Calculated properties

Within SCAN, lithium aluminum selenide (LiAlSe₂) in #122 (-0.8% [100] uniaxial strain) is found to have a hole effective mass (harmonic mean over directions) of 0.602 m_e.